Rb2PdBrCl2I (Amm2); hybrid DFT (HSE06); bulk modulus B: 10 GPa
Zr2Ru3PdSi3 (Amm2); DFT-PBEsol; bulk modulus B: 213 GPa
Co3TlInO8 (Cm); DFT-PBEsol; bulk modulus B: 175 GPa
Ca2FeRu3Si2P2 (C2); PET-OMat-S (machine-learned potential); bulk modulus B: 112 GPa